A B atom (in BCl2; bonded to 2 Cl, and to N of the surface) of reacted BCl3 (split into BCl2 (on Al and N) and Cl (on Al)) on bare AlN(10-10) (coverage 1.08 per nm²) was studied in HSE06 ΔSCF on r²SCAN+rVV10 geometries (remark: its lab check passed, but had no case like this; other products may be lower; less sure, as electrons probably drifted into a level that the hole pulls down), where its core-level B 1s binding energy (from the vacuum level of the adsorbate-free surface, calibrated to one measured line) equals 198.09 eV.